cubic VCrFe2 (110) surface [F-43m], 8.0 Å film by DFT-PBEsol → γ_surf 3.1 J m⁻²
ZrS, (100) slab, about 9 Å thick by TM → WF 3.3 eV
hexagonal Ti3Se4 [P63/m], Ge-for-Ti substitution, 1 in 12 by DFT-HSE06 → D(E) averaged from about 0.4 eV below to about 0.4 eV above EF 0.374 states/eV per atom
monoclinic MgPt5Pd2 [C2/m], Ni-for-Pd substitution, 1 in 8 by SCAN+rVV10 → D(E) averaged from about 0.4 eV below to about 0.4 eV above EF 0.903 states/eV per atom